DFT results

- (110) TiVO3 surface (P21/m, #11), 9.8 Å thick film: DFT (r2SCAN) (remark: doubtful) net magnetic moment 0.30 μB/atom
- (010) FeCoNi3 surface (Cmcm, #63), 17.3 Å thick film: DFT (LDA) density of states within about 0.2 eV of the Fermi level 1.052 states/eV per atom, spin polarisation near the Fermi level -66.95 %, largest spin moment on one atom 2.674 μB